Simulation summary

At the transition-state theory on rev-vdW-DF2//r²SCAN+rVV10 level, the reaction MoOF4 → MoOF3* + F* at a full inhibitor layer of butanethiol (bound by BuSH → C4H9S* + ½ H2; 5.9 per nm²) on clean Mo(110) (1.54 nm² slab cell, gas phase at 10 Pa) (remark: not checked against measurements; from a constrained structure, not a true saddle; its electronic state is in doubt; the adsorbed precursor is ionized, so this holds only at about one per cell; the inhibitors move aside, over an unknown barrier; the top may be a constrained point on the way into the layer; with estimated vibrations) shows a Arrhenius activation energy of the reaction from the adsorbed state (400 °C) of 1.86 eV, a log10 of the rate constant of the reaction from the adsorbed state in s⁻¹ (400 °C) of -1.7 and a log10 of the forward rate per site in s⁻¹, ignoring the reverse reaction (400 °C) of -6.8. According to r2SCAN meta-GGA, Co_Si substitution at the Σ11 (113)[11̄0] STGB in CaF2-type CoSi₂ (solute coverage of 1.07 nm⁻²) (remark: the functionals differ on the solute's moment) has a magnetic moment of the Co solute of 0.81 μB. At the HSE06 on r²SCAN geometries level, an In atom (with a share of the trapped electrons; neighbours O at 2.15, 2.29, 2.31 and 2.54 Å; nearest metal In at 2.86 Å; 3.44 Å from the defect) at interstitial H (charge -1; as a hydroxyl; nearest metals In at 2.6 Å, Zn at 2.6 Å, Ga at 3.0 Å, Ga at 3.0 Å and Ga at 3.1 Å) in underdense amorphous InGaZnO₄ of density 5.24 g/cm³ (remark: such values missed their lab check, which had only other elements; a learned potential made the glass; metals trap two of the electrons, and in HSE06 such forms are almost never as stable as charge +1) shows a quadrupole coupling C_Q of ¹¹⁵In of -398 MHz and a field-gradient asymmetry η of 0.76. According to RPBE ΔSCF on r²SCAN+rVV10 geometries, a C atom (in C5H7CuO2; bonded to 3 H and C; C-C 1.50 Å) of the adsorbed product of the step Cu(acac)2 → Cu(acac)* + acac* on clean Ru(0001) (coverage 0.99 × 10¹⁴ cm⁻²) (remark: not checked against measurements; the product may have lower forms) has a core-level C 1s binding-energy shift (relative to C bonded to 4 H in gaseous CH4, after adding the adsorbate-free surface's work function) of -1.03 eV. At the harmonic transition-state theory on rev-vdW-DF2 level, the reaction Al(CH3CH(CH2)CH3)3I* → Al(CH3CH(CH2)CH3)3* + I* on Al/Sc-terminated Al3Sc(111) (remark: this method missed its lab check on barriers; an adsorbate has partly split) shows a log10 of the forward rate constant in s⁻¹ (200 °C) of 10.6, a log10 of the forward rate constant in s⁻¹ (300 °C) of 11.0 and a log10 of the forward rate constant in s⁻¹ (400 °C) of 11.2. At the transition-state theory on ωB97M-V//r²SCAN+rVV10 level, the reaction O-H* + SiMe3(NMe2) → O-SiMe3* + HNMe2 (SiMe3(NMe2) = (dimethylamino)trimethylsilane) on 4H-SiC(0001) with 1 ML of OH (one atop each surface Si) (0.98 nm² slab cell, gas phase at 10 Pa) (remark: not checked against measurements; on the hexagonally stacked one of this polytype's two terraces) shows a log10 of the rate constant of desorption of the gaseous product in s⁻¹ (250 °C) of 13.0. At the HSE06 ΔSCF on r²SCAN geometries level, an O atom (neighbours In at 2.03 Å (which has 4 O), In at 2.15 Å (5 O), In at 2.36 Å (6 O); 1.37 Å from the defect) at an O vacancy (charge +2; the missing O was bonded to 3 In; nearest metals In at 2.1 Å, In at 2.3 Å, In at 2.5 Å, In at 2.9 Å and In at 3.4 Å) in amorphous phase of In-Ga-Zn-O with 10:1:1 cation stoichiometry (remark: not checked against measurements; a learned potential made the glass; without the cell's charged background, about 0.2 eV higher per unit of positive charge) shows a core-level O 1s binding-energy shift (relative to its element's mean in the defect-free film) of 0.30 eV. At the ωB97M-V//ωB97X-D3(BJ) level, the dissociation of gas-phase IrF₂Cl⁺ into IrF₂⁺ and Cl (remark: not checked against measurements; a ground state's spin is unsure) shows a dissociation energy at 0 K of 2.60 eV. At the HSE06 hybrid DFT level, interstitial Pt in alpha-quartz SiO2 (space group P3221) (net spin 1 μB at charge -1 and 0 μB at charge -2, in a metastable form at charge -1) (remark: one charge is never the lowest (negative U); such barriers missed their lab check, and real ones can be far lower) shows a classical capture barrier from the configuration-coordinate curves (electron capture at charge -1) of 1.79 eV and a Marcus capture barrier (electron capture at charge -1) of 1.45 eV. At the B3LYP-D4/C-PCM with 12 explicit outer waters level, the C₂H₃O₂S⁻ anion in water (singlet, protonated at thiol S; ligand, in any protonation state: thioglycolate) shows a mean number of hydrogen bonds donated to the outer waters of 0.0 and a mean number of hydrogen bonds accepted from the outer waters of 5.3. At the B2GP-PLYP-D3(BJ)//ωB97X-D3(BJ) level, the gas-phase dissociative ionization e⁻ + WOF4(NHMe2) → WF4(NHMe2)⁺ + O + 2 e⁻ (remark: not checked against measurements) shows a thermochemical threshold energy at 0 K of 14.60 eV. At the r²SCAN with semicore states level, an O atom (bonded to 1 In and 2 Ga at 1.85 to 2.20 Å) in amorphous phase of In-Ga-Zn-O with 3:2:1 cation stoichiometry (pristine, quenched model 2) (remark: such values missed their lab check; a learned potential made the glass) shows a quadrupole coupling C_Q of ¹⁷O of 6.06 MHz. At the r2SCAN meta-GGA level, an O atom (bonded to 2 In and 1 Ga; 2.87 Å from the defect) at interstitial H (charge -1; as H on metal; nearest metals Ga at 1.8 Å, In at 2.0 Å, In at 2.7 Å, In at 3.1 Å and In at 3.4 Å) in amorphous ternary oxide containing indium and gallium in a mole ratio of 1 to 1 (remark: not checked against measurements; a learned potential made the glass; usually not the lowest form at this charge; includes a lasting rearrangement of the glass; without the cell's charged background, about 0.2 eV higher per unit of positive charge; with the core hole its sign may differ) shows an initial-state O 1s binding-energy shift (relative to its element's mean in the defect-free film) of -0.27 eV and an initial-state O 1s binding-energy shift (relative to the same atom without the defect) of 0.09 eV. According to ωB97M-V/SMD//B3LYP-D4 with no outer waters, the aqueous [Cu(NH₃)₂(H₂O)₄]²⁺ ion (octahedral structure, 2S + 1 = 2) has an intrinsic atomic orbital charge on Cu of 1.42 e, a mean intrinsic atomic orbital charge per ammonia ligand of 0.17 e, a mean intrinsic atomic orbital charge per water ligand of 0.06 e, an intrinsic atomic orbital charge on the most positive H of 0.428 e and a spin population on Cu of 0.76. According to harmonic transition-state theory on RPBE//rev-vdW-DF2, the dissociation of adsorbed SiBr₃ into adsorbed SiBr₂ and Br on W(110) (remark: a reactant or product has no intact minimum; further bonds break past the saddle) has a log10 of the forward rate constant in s⁻¹ (200 °C) of 11.9, a log10 of the forward rate constant in s⁻¹ (300 °C) of 12.0 and a log10 of the forward rate constant in s⁻¹ (400 °C) of 12.0. At the rev-vdW-DF2 level, CH₃CCH₃_ad → CH₃CCH₂_ad + H_ad on Al-terminated γ-TiAl (110) (remark: not checked against measurements) shows a reaction energy (each species adsorbed separately) of -0.57 eV. At the r2SCAN meta-GGA level, an O atom (bonded to 1 In, 1 Ga and 1 Zn; 3.12 Å from the defect) at an O vacancy (charge 0; the missing O was bonded to 1 In, 1 Ga and 1 Zn; nearest metals Zn at 1.5 Å, Ga at 1.6 Å, In at 2.5 Å, Ga at 3.1 Å and Ga at 3.1 Å) in amorphous In-Ga-Zn oxide (In:Ga:Zn = 1:3:2) (remark: such values missed their lab check; a learned potential made the glass) shows a quadrupole coupling C_Q of ¹⁷O of 4.77 MHz and a field-gradient asymmetry η of 0.60. At the HSE06 on r²SCAN geometries level, an O atom (bonded to 1 Ga and 2 Zn; 2.91 Å from the defect) at interstitial H (charge +1; as a hydroxyl; nearest metals Ga at 2.5 Å, Zn at 2.5 Å, Zn at 2.5 Å, Zn at 2.6 Å and Zn at 2.9 Å) in amorphous phase of In-Ga-Zn-O with 1:1:4 cation stoichiometry (remark: such values missed their lab check; a learned potential made the glass) shows a quadrupole coupling C_Q of ¹⁷O of 4.95 MHz. At the r²SCAN+rVV10 level, one NO molecule in hydrogenated amorphous Si network (H₁₂Si₁₀₈) in which 10% of the atoms are H (solute at rest in its lowest-energy site in one amorphous cell, centred 2.74 Å from the nearest atom of the solute-free host, minimum solute–host separation r(O–H) = 2.59 Å) (remark: a learned potential made the glass; the search can miss sites where the gas takes an electron or reacts; for the intact gas, which may also react with the glass) shows a Bader charge of the molecule of -0.14 e, a share of the free molecule's spin that stays on it of 0.96, a bond length in the molecule of 1.174 Å, a largest displacement of an atom of the glass of 0.04 Å and a strain energy of the glass of 0.01 eV. At the r2SCAN meta-GGA level, a pair of Ru atoms, each substituting for Cu, in Cu (space group Fm3̄m) (2.42 Å pair in a 108-site cell, parent sites 2.53 Å apart, 4 host atoms common to both first shells) (remark: this method missed its lab check on indium's pairs in Cu and Ag; the interaction reaches far, so further shells and periodic images may matter) shows a binding energy (positive if they attract) of 0.313 eV. According to HSE06 hybrid DFT, Bi-doped tetragonal (P42/nmc) ZrO₂ with Bi on 6.25% of cation sites and compensating vacancies on 1.56% of O sites (no applied stress, one SQS realization with cell contents Zr₃₀Bi₂O₆₃) (remark: the same calculation in r2SCAN+rVV10 missed its lab check; the tetragonal cell is distorted, and is tetragonal only on average) has a mean static permittivity (at fixed strain) of 37.6, a lowest principal static permittivity (at fixed strain) of 21.6, a middle principal static permittivity (at fixed strain) of 44.5 and a highest principal static permittivity (at fixed strain) of 46.8. At the r2SCAN meta-GGA level, S at the Σ11 (113)[1-10] symmetric tilt grain boundary in fcc Rh (interstitial, 2.78 solute atoms per nm²) shows a shortest S-Rh distance of 2.17 Å, a Bader charge of the S solute of -0.29 e and an expansion normal to the boundary, relative to the clean one of 0.28 Å. According to ωB97M(2)//PBE0-D3(BJ), the gas-phase reaction [AlMe2(OEt)]2 → 2 AlMe2(OEt) (remark: not checked against measurements) has a dissociation enthalpy at 298 K of 246.0 kJ/mol. According to TASK on r²SCAN geometries, Si-doped InAs (F-43m, 6.25% of In sites substituted, 1.1×10²¹ cm⁻³) (ordered doping with neutral centers, lattice parameters constrained to undoped r2SCAN+rVV10 values, excluding spin-orbit coupling) (remark: the same calculation in HSE06 missed its lab check) has a rise of the absorption edge (undoped host with as many electrons in rigid bands) of 1.528 eV, an optical effective mass (undoped host with as many electrons in rigid bands) of 0.272 m_e and a unscreened plasma energy (undoped host with as many electrons in rigid bands) of 2.37 eV.